Computed values

The etch step H(g) → H (on the site's own Si), with the surface's Ge-Si parted (the first reaction of H• near the Si-Ge dimer bond of (*Ge)2(*GeF)SiF) on Si0.5Ge0.5(100)-(2×1), with one F on each dimer atom (at a site where one Si atom starts bonded to F at 1.59, Ge at 2.38, Ge at 2.39, Ge at 2.46 Å, 1.22 nm² cell) was studied in r²SCAN+rVV10 (remark: not checked against measurements; its electronic state is in doubt; one random arrangement of the alloy), where its reaction energy relative to the separated reactants equals -1.33 eV.
Within HSE06 ΔSCF on r²SCAN+rVV10 geometries, a surface Si atom (bonded to Cl and 2 Si, and to F of the adsorbate; 1.7 Å below the adsorbate-free surface's top heavy atom; one of 2 alike) beside reacted F2 (split into 2 × F (on Si)) on (2×1)-reconstructed Si(100) surface with each dimer atom capped by one Cl (0.85 nm⁻² coverage) (remark: other products may be lower) is found to have an EB(Si 2p3/2) (adsorbate-free surface E_vac = 0, calibrated to one experimental line) of 107.03 eV and a Si 2p3/2 core-level shift with respect to the substrate line of 1.96 eV.
Within ωB97M-V//ωB97X-D3(BJ), gaseous MoBr2(CO)3 (name: dibromotricarbonylmolybdenum) (remark: a ground state's spin is unsure) is found to have a cation relaxation energy (E_relaxed − E_neutral geometry) of -0.62 eV and a change in anion energy upon geometry optimization from the neutral structure of -0.77 eV.
An O vacancy (charge +1; the missing O was bonded to 2 In and 1 Ga; nearest metals In at 1.7 Å, Ga at 1.9 Å, In at 2.3 Å, Ga at 3.7 Å and Ga at 3.7 Å) in am-InGaZnO₄ was studied in DFT-HSE06 (remark: not checked against measurements; a learned potential made the glass), where its E(q) − [E(q+1) + E(q−1)]/2 (positive means charge state q is never stable) equals 1.10 eV.
Within DFT-r2SCAN, Hf₀.₅Zr₀.₅O₂ (polar orthorhombic Pca2₁) doped with Mg on 3.12% of the cation sublattice and charge-balanced by vacancies on 1.56% of O sites ((001) film, -2% biaxial strain, one Zr₁₆Hf₁₅MgO₆₃ SQS, lowest-barrier unconstrained switching path found, 32 f.u.) (remark: not checked against measurements; the path passes a structure below both polar states) is found to have a polarisation switching barrier of 29.9 meV per formula unit.
Within r²SCAN on r²SCAN+rVV10 geometries, a Si atom (in C2H7NSi; bonded to H and N, and to O of the surface) of the adsorbed product of the step O-SiH(NMe2)2* + H → O-SiH(NMe2)* + HNMe2 (earlier: SiH(NMe2)3 binds at O-H and loses NMe2 as HNMe2) on (101) face of alpha-cristobalite SiO₂ carrying 4.9 hydroxyls per square nanometre as single silanols (0.61 nm⁻² coverage) (remark: the product may have lower forms) is found to have a Bader effective charge of silicon in the ground state of 2.22 e, a Si Bader charge (core-hole state, incl. hole charge) of 2.17 e, a spin magnetic moment localised on the silicon site in the ground state (GS) of 0.29 Bohr magnetons, a spin magnetic moment localised on the silicon site with the core-level vacancy present of 0.36 Bohr magnetons and a change in adsorbate Bader electron population from the ground state to the core-hole state (overestimates electron transfer) of 0.30.
Within transition-state theory on r²SCAN+rVV10, the reaction C2H5O* → C2H4O + H* at a full inhibitor layer of ethanol (bound by EtOH → C2H5O* + ½ H2; 4.7 per nm²) on clean Cu(111) (slab cell with a surface area of 1.48 nm²) (remark: this method missed its lab check on layers' densities and losses) is found to have an Arrhenius Ea of the forward reaction at 250 °C of 0.93 eV, a log10(A/s⁻¹) for the forward reaction at 250 °C of 13.8, a log10 of the forward rate constant in s⁻¹ at 250 °C of 4.9, a lg(k_rev/s⁻¹), T = 250 °C of 8.8, an Ea,des of the gaseous product at 250 °C (Arrhenius) of 0.34 eV and a log₁₀ of the Arrhenius prefactor for desorption of the gaseous reaction product, in s⁻¹, at 250 °C of 15.7.
Within DFT (LDA), rutile TiO2 with 1 Bi for Ti and 1 Ta for Ti in 8 formula units (lowest arrangement found, stress-free, space group Cm, the ideal rutile cell's axes a ≤ b, single domain at 0 K and fixed strain) (remark: the same calculation in r2SCAN+rVV10 missed its lab check; the cell is polar, so this may be a frozen ferroelectric's response; undoped rutile TiO2 comes out much too soft) is found to have a directionally averaged static relative permittivity εr of 67.2, a static κ along the a axis of 65.9, a static εr along b of 65.9 and a static relative permittivity along the c axis of 69.9.
An In atom (neighbours O at 2.05, 2.09, 2.12, 2.20 and 2.22 Å; nearest metal Ga at 3.10 Å) in amorphous In-Ga oxide (In:Ga = 2:1) (defect-free, quenched sample 2) was studied in LAK ΔSCF on r²SCAN geometries (remark: not checked against measurements; a learned potential made the glass), where its core-electron binding energy shift ΔCEBE of In 3d from the In mean in the defect-free film equals -0.02 eV.
(cyclopentadienyl)tris(dimethylamido)hafnium adsorbed on a full inhibitor layer of acetylacetone (enol) (bound by Hacac + OH* → C5H7O2* + H2O; 3.3 per nm²) on amorphous HfO₂ film surface with an areal OH density of 6.7/nm² (slab cell with a surface area of 1.19 nm²) was studied in HSE06-D3(BJ)//r²SCAN+rVV10 (remark: not checked against measurements; one patch of a glass that a learned potential made), where its non-dissociative adsorption energy (negative if bound) equals -0.78 eV.
Within r²SCAN+rVV10, wurtzite GaN with Li on 12.5% of the cation sites and Nb on 12.5% of the cation sites (stress-free, one quasi-random Ga36Li6Nb6N48 cell) (remark: this method missed its lab check; the gap is narrow, which makes responses unsure) is found to have a high-frequency dielectric constant perpendicular to the c axis of 6.35 and an ε∞,∥ of 6.81.
tetragonal (P42/nmc) Hf0.5Zr0.5O2 with Mg on 6.25% of the cation sites and compensating vacancies on 3.12% of the O sites (clamped to the polar phase's (111) plane at +2% biaxial strain, in its own lowest orientation, one quasi-random Hf15Zr15Mg2O62 cell) was studied in DFT (LDA) (remark: not checked against measurements; the tetragonal cell is distorted, and is tetragonal only on average), where its ε∞ (mean) equals 5.18.
the aqueous cleavage of the Si-Si bond of Si(OH)3-SiH2BH3⁻ (a cluster model of boron-doped silicon) by F⁻ (3 additional explicit H₂O, etchant at 1 mol L⁻¹, associative reaction path) was studied in LC-ωPBE-D3(BJ)/SMD//B3LYP-D4 (remark: this method missed its lab check; the change with temperature is unreliable; continuum solvation is poor at so high a charge), where its decadic logarithm of the Eyring–Polanyi rate per bond in s⁻¹ at 80 °C with etchant at 1 mol dm⁻³ equals -9.0.
Within rev-vdW-DF2, atomic nitrogen incorporated interstitially just below the (111)-oriented Rh surface (adsorbate density 10.6 N nm⁻² (6/cell), lowest-energy position of the weakest-bound atom for depths from 2.15 to 4.3 Å, remaining adsorbates on the surface) is found to have a vertical offset of N above the highest atoms of the clean substrate of -3.14 Å, a N–Rh NN distance of 1.98 Å, a shortest distance from this nitrogen atom to another nitrogen atom of the layer of 4.83 Å and a net charge on nitrogen (Bader partitioning) of -0.82 e.
Within rev-vdW-DF2, CHCHCHCHCCCHCH* on Si-terminated IrSi(011) (setting with b < a < c) is found to have a shortest interfacial C–Si bond, adsorbate C to surface Si of 1.86 Å, a shortest interfacial C–Ir bond, adsorbate C to surface Ir of 2.15 Å and a maximum C-C bond length within the adsorbate of 1.50 Å.
Within harmonic transition-state theory on rev-vdW-DF2, CH₃C(CH)C(CH₂)CH₃* → CH₃C(CH)C(CH)CH₃* + H* on Ru(101̄1) (remark: this method missed its lab check on barriers) is found to have a log10(kf/s⁻¹) at 200 °C of 10.6, a log10(kf/s⁻¹) at 300 °C of 11.0, a log10(kf/s⁻¹) at 400 °C of 11.3 and a log10 of the reverse reaction rate per site in s⁻¹ at unit coverages and 300 °C of 5.0.
4H-SiC(0001), with one OH on each top Si atom, after replacing 1.0 OH per nm² by Cl (0.98 nm² cell) was studied in r²SCAN+rVV10 (remark: from a provisional projection; on the hexagonally stacked one of this polytype's two terraces; the starting surface has a lower form), where its back-bond strength as mean ICOHP before modification, Si–C bonds that stay intact at surface Si bonding to 1 added Cl equals -7.24 eV and its avg. ICOHP (Si–C back bonds, intact), after modification, surface Si bound to 1 added Cl equals -7.24 eV.
Within rev-vdW-DF2, the reaction Hf(N(CH3)2)2N* → Hf(N(CH3)2)N* + N(CH3)2* on Hf/N-terminated HfN(100) (remark: this method puts whole depositions too far uphill; the program warned about an electronic state) is found to have a surface reaction energy ΔE, each adsorbate in its own cell of 1.08 eV.
Hydrogen displaced off-center from the silicon lattice site in CoSi (cobalt monosilicide) (P2₁3, cubic) was studied in DFT-r2SCAN (remark: it's magnetic in only some functionals), where its Ω_rel (supercell size: 216 sites) equals -0.8 Å³, its nearest defect atom–Co distance equals 1.70 Å, its off-centre displacement of the H defect atom from its site equals 1.05 Å and its Bader charge on the H point-defect atom equals -0.21 e.
a (001)-oriented SrIrO₃/P4mm-KNbO₃/SrIrO₃ heterostructure with SrO-terminated electrodes under short-circuit boundary conditions (NbO₂-terminated film of 17 cation planes, cubic perovskite SrIrO₃ electrodes coherently strained to the film, sharp interfaces, monodomain) was studied in r²SCAN+rVV10 (remark: not checked against measurements; sensitive to the k-mesh; carriers spilled into the film in r2SCAN+rVV10, so barriers and fields reflect a pinned band edge, not the interface), where its D at the film center equals 26.6 μC/cm2.
Ptᵢ in beta-silicon nitride (charge -1, spin 1/2, about C3h symmetry, nucleus: N with 3 Si at 1.73 to 1.74 Å, 5.42 Å from the atom with the most spin, mean of 6 alike) was studied in DFT-HSE06 (remark: this charge is never the stable one), where its smallest-magnitude principal value of the ¹⁴N hyperfine tensor equals 0.84 MHz, its nitrogen-14 hyperfine interaction tensor eigenvalue with the middle absolute value equals 0.85 MHz, its largest-magnitude principal component of the nitrogen-14 hyperfine interaction equals 1.18 MHz and its core-polarization contribution to the ¹⁴N isotropic hyperfine coupling constant equals -0.06 MHz.
adsorbed CHCHCHC on the Si termination of C49-TiSi₂(021) (indexed with a < c < b) was studied in rev-vdW-DF2 (remark: this method missed its lab check), where its formation energy relative to CH₄(g) and H₂(g) equals 4.30 eV.
Within DFT (LDA), Hf₀.₅Zr₀.₅O₂ (polar orthorhombic, Pca2_1) co-doped with Gd on 6.25% and Ga on 6.25% of cation sites, with charge-compensating vacancies on 3.12% of the O sublattice (zero stress, one Hf₁₄Zr₁₄Gd₂Ga₂O₆₂ special quasirandom structure (SQS)) is found to have a mean static dielectric constant at fixed strain of 25.5, a static relative permittivity εr along the long axis a at constant strain of 20.0, a low-frequency dielectric constant along [010], clamped cell of 25.1 and a static dielectric constant parallel to the polarization axis c at constant strain of 31.5.
Interstitial Ta in alpha-SnO (P4/nmm) was studied in DFT-HSE06, where its nearest-neighbour Ta–O distance, charge state +3 equals 1.93 Å, its nearest-neighbour Ta–O distance, charge state +2 equals 1.94 Å, its nearest-neighbour Ta–O distance, charge state +1 equals 1.96 Å and its nearest-neighbour Ta–O distance, charge state 0 equals 1.97 Å.
the reaction SiHOC(CH3)(CHC(CH3)(O))* → acac* + SiH* on Mo(111) (acac: acetylacetonate) was studied in RPBE//rev-vdW-DF2 (remark: the barrier may be far too high, as the path may not begin at the reactant's lowest pose; no saddle, as the path falls straight to the products), where its barrier along the proposed path, relative to the adsorbed reactant equals 0.35 eV.
Within r²SCAN+rVV10 on rescaled r²SCAN geometries, the bound H–vacancy pair, with the vacancy on the Ti site, in Ti₂CN (I4₁/amd, tetragonal) (H coordinated by 1 C) (remark: not checked against measurements) is found to have a vacancy trapping energy of interstitial hydrogen neglecting zero-point energy (positive when trapping is favorable) of 1.95 eV and an energy released when the vacancy captures an interstitial H atom (positive if exothermic, with r²SCAN zero-point correction) of 2.01 eV.
The reaction Si-O + HBr → Si-Br + H-O of one molecule with one Si-O bond in Si₂N₂O in non-crystalline form (one bond chosen as representative, 1.64 Å long, coordination 1 O + 3 N at the attacked Si and 2 Si at the leaving O, angle at that O 126°) was studied in transition-state theory on r²SCAN+rVV10 (remark: not checked against measurements; a learned potential made the glass; may be several orders of magnitude too high; the highest of 2 saddles; rough, as the saddle's unstable mode wasn't resolved; no tunnelling or back reaction), where its intrinsic rate constant at 25 °C with the molecule in place at the bond (log10 of the value in s⁻¹) equals -38.5 and its reaction rate per bond at 25 °C in equilibrium with a gas reservoir at 1 bar (log10 of the value in s⁻¹) equals -51.2.
Within DFT-PBEsol, substitutional Mg on the Si site at the (112)[11̄0] symmetric tilt grain boundary of C11b MoSi₂ (1.22 solutes per nm² of boundary) (remark: not checked against measurements) is found to have an E_seg at the most stable site vs. the same site type in bulk MoSi₂ (negative if bound) of -0.63 eV.
The ligand transfer O* + NbF5 → O-NbF4* + F*, which hands F to a top Cu atom (originally bonded to 1 O) on clean Cu₂O(111) slab (A = 1.24 nm² per surface cell) was studied in HSE06-D3(BJ)//r²SCAN+rVV10 (remark: not checked against measurements; other bonds change too), where its energy change of reaction from isolated reactants to product, best site found equals -1.19 eV.
Within r²SCAN+rVV10, the reaction NH3(g) + H* → NH2* + H2(g) (exchange with a surface group; the molecule's H atom bonds to the surface group's H atom, and the rest of the molecule stays on the surface) at a surface Al atom on otherwise clean AlN(10-10) (1.23 nm² cell) (remark: the saddle covers only a later part of the step; the saddle may be that of another motion) is found to have a difference in zero-point energy between the transition state and the adsorbed state of -0.18 eV and a ΔZPE of the transition state relative to the separated reactants of -0.05 eV.
Within HSE06-D3(BJ)//r²SCAN+rVV10, the reaction Cl(g) + H* → HCl(g) (abstraction by a radical) at a surface Si atom on H-terminated Si(110) (lateral cell area of 1.25 nm²) (remark: r2SCAN+rVV10 missed its lab check on barriers; no saddle was found) is found to have an overall kinetic barrier for reaction and desorption (largest cumulative climb between any state and a later one) of 0.26 eV.
a free-standing (100) slab of antipolar orthorhombic (Pbca) Hf₀.₅Zr₀.₅O₂ with 6 cation layers (Miller indices referred to a 10.0 × 5.2 × 5.1 Å cell, alternating Hf and Zr planes, under -3% biaxial strain, clean surfaces) was studied in one-shot HSE06 on r²SCAN+rVV10 orbitals and geometries (remark: not checked against measurements; it may have no barrier to the lower form; only metastable; the k-mesh can miss a band edge), where its χ (bulk CBM, two-surface average) equals 3.12 eV.